DFT results

* clean TiSi2(001) with the C54 structure, reaction AcOH → OAc* + H* (by O-H scission, with further changes of bonds; AcOH = acetic acid), surface cell area 1.57 nm²: RPBE//r²SCAN+rVV10 (remark: r2SCAN+rVV10 missed its lab check on barriers; includes a rearrangement of the surface; its electronic state is in doubt; other bonds change too; the slab has a lower form) barrier height measured from the adsorbed state 0.88 eV
* N(CH3)2 adlayer on the Al-terminated θ-CuAl2(001) surface, supercell area of 1.46 nm²: RPBE//rev-vdW-DF2 (remark: not checked against measurements; the surface itself rearranges; at best metastable in rev-vdW-DF2; may be far too high, as forms that rebuild the surface were set aside) adlayer energy of formation normalized per adsorbate, 6.2 adsorbates per nm², reference gases CH4, NH3 and H2 2.89 eV
* amorphous InGaZnO4, Zn atom (with a share of the trapped electrons; neighbours O at 2.07, 2.09 and 2.11 Å; nearest metal Zn at 2.79 Å; 1.62 Å from the defect) at an O vacancy (charge 0; the missing O was bonded to 1 In and 3 Zn; nearest metals Zn at 1.6 Å, In at 1.7 Å, Zn at 1.8 Å, Zn at 2.8 Å and Zn at 3.3 Å): r2SCAN (remark: such values missed their lab check; a learned potential made the glass; includes a lasting rearrangement of the glass) C_Q (e²qQ/h) of ⁶⁷Zn -13.2 MHz, η_Q 0.33
* gas-phase reaction Ru(chd)(CO)2 + Si(OOH)(OSiH3)3 → RuH(OOSi(OSiH3)3)(chd)(CO)2, second reactant: a molecular model of a hydroperoxide; surface modeled: silica; chd: 1,3-cyclohexadiene: transition-state theory with Eckart tunneling on PBE0-D3(BJ)//ωB97X-D3(BJ) (remark: not checked against measurements) log10 of the high-pressure-limit rate constant (cm³ molecule⁻¹ s⁻¹) at 100 °C -24.5, log10 of the high-pressure-limit rate constant (cm³ molecule⁻¹ s⁻¹) at 200 °C -23.1, log10 of the high-pressure-limit rate constant (cm³ molecule⁻¹ s⁻¹) at 300 °C -22.2, log10 of the high-pressure-limit rate constant (cm³ molecule⁻¹ s⁻¹) at 400 °C -21.5
* CHNH2(ads) → NH2(ads) + CH(ads) on mixed-terminated (Al/Ni) NiAl(110): rev-vdW-DF2 (remark: not checked against measurements) reaction energy at infinite separation of the adsorbed species -0.44 eV
* the gas-phase reaction Li(iPrCp) → Li + iPrCp: ωB97M-V//PBE0-D3(BJ) (remark: not checked against measurements) bond dissociation enthalpy, ΔH_298 350.3 kJ/mol, reaction Gibbs energy, Δ_rG, at T = 298 K and p = 1 bar 310 kJ/mol, reaction Gibbs energy, Δ_rG, at T = 500 K and p = 1 bar 282 kJ/mol, reaction Gibbs energy, Δ_rG, at T = 700 K and p = 1 bar 254 kJ/mol
* gaseous tetrakis(dimethylamido)titanium (Ti(NMe2)4), C atom (bonded to 3 H and N; one of 8 alike), isolated gas-phase molecule: r²SCAN on r²SCAN+rVV10 geometries Bader charge on C in the ground state 0.41 e, C Bader charge (core-hole state, incl. hole charge) -0.73 e, range of initial-state C 1s core-level shifts among like atoms (max − min) 0.11 eV
* GaN (gallium mononitride) (P63mc), ordered alloy with Al on 1 of 2 Ga sites, wurtzite-type, uncharged GaAlN2 cell in space group P3m1 with full (0001) monolayers of Al, [0001] tensile loading with all other stresses relaxed to zero: r2SCAN transverse strain ε_⊥ orthogonal to [2-1-10] and the load under an applied tensile strain of 15% -1.2 %, transverse strain ε_⊥ orthogonal to [2-1-10] and the load under an applied tensile strain of 16.2% -1.1 %, transverse strain ε_⊥ orthogonal to [2-1-10] and the load under an applied tensile strain of 17.5% -1.0 %